Si at the symmetric (10-12)[1-210] tilt GB in Ru (hcp), taking the place of ruthenium atoms, 5.84 solute atoms per square nanometre
functional: r2SCAN
d_min(Si-Ru): 2.46 Å
minimum Si–Si separation: 2.70 Å
silicon solute charge by Bader partitioning: 0.65 e
normal expansion relative to the clean grain boundary: -0.19 Å

RuAl (CsCl structure) Σ3 (112)[1-10] STGB containing Si substituted for Al, with 4.59 solute atoms per square nanometre
functional: r2SCAN
remark: the solute's site lies off the boundary plane
d_min(Si-Ru): 2.47 Å
d_min(Si-Al): 2.94 Å
silicon solute charge by Bader partitioning: 0.55 e
normal expansion relative to the clean grain boundary: -0.07 Å